First-principles data

## MgBi2 in C2/m
r²SCAN+rVV10 results
optical reflectivity R at 450 nm: 57 %
optical reflectivity R at 550 nm: 60 %
optical reflectivity R at 633 nm: 61 %
optical reflectivity R at 650 nm: 61 %

## Al4HfNi2Y in #38
r2SCAN results
optical reflectivity R at 450 nm: 49 %
optical reflectivity R at 550 nm: 54 %
optical reflectivity R at 633 nm: 55 %
optical reflectivity R at 650 nm: 56 %

## ordered YTe0.8Se0.2 in #139
r²SCAN+rVV10 results
optical reflectivity R at 450 nm: 17 %
optical reflectivity R at 550 nm: 24 %
optical reflectivity R at 633 nm: 45 %
optical reflectivity R at 650 nm: 48 %

## AgMnZr2 in #123
r2SCAN results
optical reflectivity R at 450 nm: 50 %
optical reflectivity R at 550 nm: 58 %
optical reflectivity R at 633 nm: 64 %
optical reflectivity R at 650 nm: 63 %